Calculated properties

When In0.3125Ga0.6875As0.9375P0.0625/In0.25Al0.75P on In0.25Al0.75P(001) is calculated with HSE06 + spin-orbit coupling, the conduction band offset ΔE_c (positive if lower in In0.3125Ga0.6875As0.9375P0.0625) is 0.151 eV, the valence band offset ΔE_v (positive if lower in In0.25Al0.75P) is 1.06 eV, the calculated energy gap of In0.3125Ga0.6875As0.9375P0.0625 is 0.987 eV and the calculated energy gap of In0.25Al0.75P is 2.20 eV.

We ran a dielectric-dependent hybrid + spin-orbit coupling on the SrZrO3–BaHf0.75Sn0.25O3 heterointerface, (001) orientation, at the in-plane lattice constant of BaHf0.75Sn0.25O3 (remark: this method failed a lab check: barrier for electrons) and found that its conduction band offset ΔE_c (positive if lower in SrZrO3) is 0.210 eV.

When the Si0.96875Sn0.03125–Si0.5Ge0.5 heterointerface, (001) orientation, at the in-plane lattice constant of Ge is calculated with HSE06 + spin-orbit coupling, the conduction band offset ΔE_c (positive if lower in Si0.96875Sn0.03125) is 0.359 eV, the valence band offset ΔE_v (positive if lower in Si0.5Ge0.5) is -0.192 eV, the calculated energy gap of Si0.96875Sn0.03125 is 0.500 eV and the calculated energy gap of Si0.5Ge0.5 is 0.668 eV.

We ran a dielectric-dependent hybrid + spin-orbit coupling on the KNbO3–YSc0.5In0.5O3 heterointerface, (001) orientation, at the in-plane lattice constant of Ba0.5Sr0.5TiO3 (remark: this method failed a lab check: barrier for electrons) and found that its conduction band offset ΔE_c (positive if lower in KNbO3) is 3.39 eV.

We ran HSE06 + spin-orbit coupling on the In0.1875Al0.6875Ga0.125Sb–InAs0.75Sb0.25 heterointerface, (110) orientation, at the in-plane lattice constant of InAs0.75Sb0.25 and found that its conduction band offset ΔE_c (positive if lower in In0.1875Al0.6875Ga0.125Sb) is -1.39 eV, its valence band offset ΔE_v (positive if lower in InAs0.75Sb0.25) is 0.119 eV, its calculated energy gap of In0.1875Al0.6875Ga0.125Sb is 1.32 eV and its calculated energy gap of InAs0.75Sb0.25 is 0.0503 eV.

When the GaSb–GaAs0.3125Sb0.6875 heterointerface, (001) orientation, at the in-plane lattice constant of GaAs0.3125Sb0.6875 is calculated with HSE06 + spin-orbit coupling, the conduction band offset ΔE_c (positive if lower in GaSb) is -0.342 eV, the valence band offset ΔE_v (positive if lower in GaAs0.3125Sb0.6875) is 0.246 eV, the calculated energy gap of GaSb is 0.701 eV and the calculated energy gap of GaAs0.3125Sb0.6875 is 0.605 eV.

When the In0.625Ga0.375As–In0.3125Ga0.6875As heterointerface, (001) orientation, at the in-plane lattice constant of InP is calculated with HSE06 + spin-orbit coupling, the conduction band offset ΔE_c (positive if lower in In0.625Ga0.375As) is 0.0909 eV, the valence band offset ΔE_v (positive if lower in In0.3125Ga0.6875As) is -0.0378 eV, the calculated energy gap of In0.625Ga0.375As is 0.536 eV and the calculated energy gap of In0.3125Ga0.6875As is 0.589 eV.

We ran HSE06 + spin-orbit coupling on In0.5Al0.3125Ga0.1875Sb/GaSb on GaSb(001) and found that its conduction band offset ΔE_c (positive if lower in In0.5Al0.3125Ga0.1875Sb) is -0.164 eV, its valence band offset ΔE_v (positive if lower in GaSb) is -0.000855 eV, its calculated energy gap of In0.5Al0.3125Ga0.1875Sb is 0.754 eV and its calculated energy gap of GaSb is 0.589 eV.

We ran HSE06 + spin-orbit coupling on In0.375Al0.4375Ga0.1875As/In0.5625Al0.4375As0.0625P0.9375 on InP(001) and found that its conduction band offset ΔE_c (positive if lower in In0.375Al0.4375Ga0.1875As) is 0.239 eV, its valence band offset ΔE_v (positive if lower in In0.5625Al0.4375As0.0625P0.9375) is 0.330 eV, its calculated energy gap of In0.375Al0.4375Ga0.1875As is 1.28 eV and its calculated energy gap of In0.5625Al0.4375As0.0625P0.9375 is 1.84 eV.

Experiment gives the interface of AlAs with GaAs a valence band offset of 0.4 eV (in size, film, (110) face, GaAs grown on AlAs, MBE at 580 C). Experiment gives the interface of GaAs with AlAs a conduction band offset of 0.29 eV (AlAs's edge is the higher, 300 K). When GaAs/AlAs on GaAs0.375P0.625(001) is calculated with HSE06 + spin-orbit coupling, the conduction band offset ΔE_c (positive if lower in GaAs) is -0.289 eV, the valence band offset ΔE_v (positive if lower in AlAs) is 0.617 eV, the calculated energy gap of GaAs is 1.43 eV and the calculated energy gap of AlAs is 1.76 eV.

We ran HSE06 + spin-orbit coupling on GaAs/In0.4375Ga0.5625As0.0625P0.9375 on GaAs(001) and found that its conduction band offset ΔE_c (positive if lower in GaAs) is 0.162 eV, its valence band offset ΔE_v (positive if lower in In0.4375Ga0.5625As0.0625P0.9375) is 0.416 eV, its calculated energy gap of GaAs is 1.30 eV and its calculated energy gap of In0.4375Ga0.5625As0.0625P0.9375 is 1.88 eV.

We ran HSE06 + spin-orbit coupling on InP0.8125Sb0.1875/InP on InP(110) and found that its conduction band offset ΔE_c (positive if lower in InP0.8125Sb0.1875) is 0.0159 eV, its valence band offset ΔE_v (positive if lower in InP) is 0.508 eV, its calculated energy gap of InP0.8125Sb0.1875 is 0.860 eV and its calculated energy gap of InP is 1.38 eV.

When the Zn0.125Cd0.875Te–Hg0.3125Mg0.6875S0.125Te0.875 heterointerface, (001) orientation, at the in-plane lattice constant of Zn0.25Cd0.75Te is calculated with HSE06 + spin-orbit coupling, the conduction band offset ΔE_c (positive if lower in Zn0.125Cd0.875Te) is -0.0586 eV, the valence band offset ΔE_v (positive if lower in Hg0.3125Mg0.6875S0.125Te0.875) is 0.292 eV, the calculated energy gap of Zn0.125Cd0.875Te is 1.30 eV and the calculated energy gap of Hg0.3125Mg0.6875S0.125Te0.875 is 1.54 eV.

When the KTa0.5Nb0.5O3–KTaO3 heterointerface, (001) orientation, at the in-plane lattice constant of SrTiO3 is calculated with a dielectric-dependent hybrid + spin-orbit coupling (remark: this method failed a lab check: barrier for electrons), the conduction band offset ΔE_c (positive if lower in KTa0.5Nb0.5O3) is 0.378 eV.

When the CdS0.0625Te0.9375–CdSe0.4375Te0.5625 heterointerface, (001) orientation, at the in-plane lattice constant of CdTe is calculated with HSE06 + spin-orbit coupling, the conduction band offset ΔE_c (positive if lower in CdS0.0625Te0.9375) is -0.238 eV, the valence band offset ΔE_v (positive if lower in CdSe0.4375Te0.5625) is 0.125 eV, the calculated energy gap of CdS0.0625Te0.9375 is 1.17 eV and the calculated energy gap of CdSe0.4375Te0.5625 is 1.06 eV.

We ran HSE06 + spin-orbit coupling on the Si–Si0.90625Ge0.09375 heterointerface, (001) orientation, at the in-plane lattice constant of Si0.5Ge0.5 and found that its conduction band offset ΔE_c (positive if lower in Si) is 0.0722 eV, its valence band offset ΔE_v (positive if lower in Si0.90625Ge0.09375) is -0.0455 eV, its calculated energy gap of Si is 0.793 eV and its calculated energy gap of Si0.90625Ge0.09375 is 0.819 eV.

We ran HSE06 + spin-orbit coupling on Al0.6875Ga0.3125P/Al0.0625Ga0.9375P on GaP(110) and found that its conduction band offset ΔE_c (positive if lower in Al0.6875Ga0.3125P) is 0.390 eV, its valence band offset ΔE_v (positive if lower in Al0.0625Ga0.9375P) is -0.361 eV, its calculated energy gap of Al0.6875Ga0.3125P is 2.19 eV and its calculated energy gap of Al0.0625Ga0.9375P is 2.22 eV.

Experiment gives the interface of GaN with Al0.25Ga0.75N a conduction band offset of 0.36 eV (in size). When Al0.25Ga0.75N/GaN on GaN(10−10) is calculated with HSE06 + spin-orbit coupling, the conduction band offset ΔE_c (positive if lower in Al0.25Ga0.75N) is -0.240 eV, the calculated energy gap of Al0.25Ga0.75N is 3.62 eV and the calculated energy gap of GaN is 3.22 eV.

We ran a dielectric-dependent hybrid + spin-orbit coupling on the LaGa0.75Sc0.25O3–AgTaO3 heterointerface, (001) orientation, at the in-plane lattice constant of SrHf0.5Ge0.5O3 (remark: this method failed a lab check: barrier for electrons) and found that its conduction band offset ΔE_c (positive if lower in LaGa0.75Sc0.25O3) is -2.50 eV.

When the Ge–In0.125Ga0.875As heterointerface, (110) orientation, at the in-plane lattice constant of Ge is calculated with HSE06 + spin-orbit coupling (remark: this method failed a lab check: barrier for electrons), the conduction band offset ΔE_c (positive if lower in Ge) is -0.104 eV.

We ran HSE06 + spin-orbit coupling on the CdS–Hg0.1875Zn0.4375Mg0.375Se heterointerface, (001) orientation, at the in-plane lattice constant of InP and found that its conduction band offset ΔE_c (positive if lower in CdS) is 0.276 eV, its valence band offset ΔE_v (positive if lower in Hg0.1875Zn0.4375Mg0.375Se) is -0.405 eV, its calculated energy gap of CdS is 2.09 eV and its calculated energy gap of Hg0.1875Zn0.4375Mg0.375Se is 1.96 eV.

We ran a dielectric-dependent hybrid + spin-orbit coupling on the Ba0.5Pb0.5ZrO3–LaAl0.25Sc0.75O3 heterointerface, (001) orientation, at the in-plane lattice constant of Ba0.5Pb0.5Hf0.5Ti0.5O3 (remark: this method failed a lab check: barrier for electrons) and found that its conduction band offset ΔE_c (positive if lower in Ba0.5Pb0.5ZrO3) is 1.64 eV.

We ran HSE06 + spin-orbit coupling on the CdS–In0.25Al0.4375Ga0.3125As0.25P0.3125Sb0.4375 heterointerface, (110) orientation, at the in-plane lattice constant of CdS (remark: this method failed a lab check: barrier for electrons) and found that its conduction band offset ΔE_c (positive if lower in CdS) is 0.910 eV.

We ran HSE06 + spin-orbit coupling on the GaAs–GaAs0.6875P0.3125 heterointerface, (001) orientation, at the in-plane lattice constant of GaAs and found that its conduction band offset ΔE_c (positive if lower in GaAs) is 0.163 eV, its valence band offset ΔE_v (positive if lower in GaAs0.6875P0.3125) is 0.0825 eV, its calculated energy gap of GaAs is 1.30 eV and its calculated energy gap of GaAs0.6875P0.3125 is 1.55 eV.